First-principles data

Q: What does HSE give for HgMg3S3Te (space group R3m, no. 160)?
A: The computed min. direct gap is 0.950 eV and the hole effective mass (harmonic mean over directions) is 0.291 m_e.

Q: What does GGA-PBEsol give for NiZrO3 (space group R-3, no. 148) ((10-10)-plane biaxial strain: +0.5%)?
A: The largest atomic spin magnetic moment is 1.560 Bohr magnetons, the energy relative to the unstrained structure is 0.367 meV/atom and the mean biaxial stress (tension positive) is 1.060 GPa.